1. Ba2HfFeO6 (barium hafnium iron oxide) (Fm-3m, #225): BEEF-vdW lowest optical phonon frequency at Γ (imaginary shown as negative) 121.3 cm⁻¹
2. SbAs5P6 (P31m, #157): r²SCAN+D4 V/N 24.1 Å³/atom